We ran r²SCAN on TiTaSi (P4/nmm) and found that its computed energy band gap is 0.00 eV.

We ran GGA-PBEsol on Pt5In(0 1 0) (Cmmm, #65) (11.9 Å thick layer) and found that its computed energy band gap is 0.00 eV.

We ran HSE on a (11-20) surface slab of SrNiSi2 (≈10-Å-thick layer with the outermost Ni substituted by Ir, indices in the ordered crystal's lattice basis) and found that its computed energy band gap is 0.00 eV.

When W4Rh5Zn(1 1 0) (P4/mmm, #123) (7.8 Å thick layer) is calculated with HISS, the computed energy band gap is 0.00 eV.

When Ir3Cu4Al3(1 0 0) (P2/m, #10) (5.6 Å thick layer) is calculated with HSE, the computed energy band gap is 0.00 eV.

When Sc3CoCu2(1 1 0) (P4/mmm, #123) (8.9 Å thick layer) is calculated with r²SCAN+rVV10, the computed energy band gap is 0.00 eV.

We ran PBEsol+DMFT on SrRuPb2O6 (P2_1/c, #14) and found that its computed energy band gap is 0.00 eV.

When HfTaMnAu9 (I4/mmm, #139) is calculated with r²SCAN, the computed energy band gap is 0.00 eV.

We ran HSE on ScInAlN3(0 1 0) (C2/c, #15) (4.7 Å thick layer) and found that its computed energy band gap is 0.00 eV.

We ran HSE06@PBE on Zn3S2Se(11-20) (P3m1, #156) (5.8 Å thick layer) and found that its computed energy band gap is 3.38 eV.

When CaRuGa2 (Pnma, #62) is calculated with HSE, the computed energy band gap is 0.00 eV.

When the (11-20) surface of NaDySe2 (R-3m) (4.1 Å film) is calculated with HSE, the computed energy band gap is 3.53 eV.